Computed values

HSE06 predicts that substitutional W on the vanadium site in A15 V₃Pt [Pm3̄n] (1 in 24) has an electronic DOS in a window of about ±0.4 eV centered on the Fermi energy of 0.780 states/eV per atom.